Y₈BTe₄Se₃ (R-3m), phosphorus-on-tellurium substitution (P_Te) (site 1 of 2), on 1 of 8 sublattice sites
functional: PBEsol
DOS within ~0.4 eV of E_F: 0.337 states/eV per atom

Sn₃Si₃CGe₅ (Cm), bismuth-on-germanium substitution (Bi_Ge) (site 1 of 5), on 1 of 15 sublattice sites
functional: PET-OMat-S (machine-learned potential)
substitution energy E_sub: 1.2 eV